Crystal; System; Method; Remark; Harmonic frequency [cm⁻¹]
α-cristobalite SiO2(101) with a single-silanol density of 4.9 nm⁻²; gain peak (mostly the C-H stretch of CH bonded to two O) in the infrared difference spectrum (after less before, reacting groups only, field normal to the surface, 20 cm-1 line width) of the step O-HfCl3* + HCOOH → O-HfCl2(O2CH)* + HCl (earlier: HfCl4 binds at O-H and loses Cl as HCl), 1.6 nm² cell; r2SCAN+rVV10; "such values missed their lab check in r2SCAN+rVV10; the product may have lower forms"; 3067